* Si-C bond-breaking step in wet etching of low-k SiCOH (modeled by the Si(OH)2F-CH3 cluster) by H3PO4 in water, 1 M etchant, 3 more waters treated explicitly, associative channel: LC-ωPBE-D3(BJ)/SMD//B3LYP-D4 (remark: this method missed its lab check; the change with temperature is unreliable) log10 of the Eyring rate constant per bond (s⁻¹) at 80 °C and 1 M etchant -13.3, log10 of the Eyring rate constant per bond (s⁻¹) at 160 °C and 1 M etchant -10.6
* amorphous Ga-Zn-O with Ga:Zn = 1:1, Ga atom (with a share of the trapped electrons; neighbours O at 1.85, 1.87 and 1.94 Å; nearest metal Ga at 2.59 Å; 3.73 Å from the defect) at interstitial H (charge -1; as a hydroxyl; nearest metals Zn at 2.2 Å, Zn at 2.4 Å, Ga at 2.5 Å, Ga at 3.0 Å and Ga at 3.0 Å): LAK on r2SCAN geometries (remark: such values missed their lab check; a learned potential made the glass; metals trap two of the electrons; includes a lasting rearrangement of the glass; the sign means little, as η is near 1) ⁷¹Ga NMR quadrupolar coupling parameter C_Q 14.3 MHz, asymmetry parameter of the nuclear quadrupole interaction 0.96
* GaAs:Ca (F-43m, N_Ca = 6.9×10²⁰ cm⁻³, 3.12% of Ga sites), non-SOC calculation, ordered array of neutral impurities, host at its undoped r2SCAN lattice constants: TASK on r2SCAN geometries (remark: not checked against measurements) E_VBM − E_F of the pure host at equal hole concentration with a homogeneous compensating background charge 0.235 eV
* otherwise H-passivated Si(001)-2×1 surface with rebonded SB steps, reaction SiCl4(g) → SiCl3* + Cl* (dissociative adsorption) at two neighbouring rebonded atoms at a step's foot (bare Si and bare Si), in-plane supercell area 4.73 nm²: ωB97M-V//r2SCAN+rVV10 (remark: not checked against measurements) reaction energy relative to the separated reactants -3.11 eV